{"formula": "gas-phase reaction SiH2Br2 + H2 → SiH3Br + HBr", "xc": "ωB97X-D3(BJ)", "r(Si–Br) of the reacting bond in the first reactant [Å]": 2.20, "Si–Br Mayer bond order in the first reactant (reacting bond)": 1.18, "Hirshfeld partial charge on the Si atom of the first reactant [e]": 0.30, "bond length r(H–H) for the reacting bond of reactant 2 [Å]": 0.76, "H-H Mayer bond order (reacting bond, second reactant)": 1.00}